DFT results

amorphous InGaZnO4 with a low mass density of 4.75 g cm⁻³, Ga atom (with a share of the trapped electrons; neighbours O at 1.89, 1.90 and 1.91 Å; nearest metal Zn at 2.49 Å; 3.44 Å from the defect) at interstitial H (charge -1; as a hydroxyl; nearest metals In at 2.5 Å, Zn at 2.6 Å, In at 2.8 Å, Zn at 2.8 Å and Zn at 2.8 Å) / LAK on r2SCAN geometries (remark: such values missed their lab check; a learned potential made the glass; metals trap two of the electrons, and in HSE06 such forms are almost never as stable as charge +1; includes a lasting rearrangement of the glass) / quadrupole interaction constant C_Q of the ⁷¹Ga nucleus: 25.0 MHz / electric field gradient asymmetry parameter: 0.44